{"formula": "Bi4 O12 Si3", "sg": "I4̄3d, no. 220", "case": "Zr atom occupying a Bi lattice site, 1/8 substitution", "xc": "r2SCAN", "substitution energy E_sub [eV]": -3.5}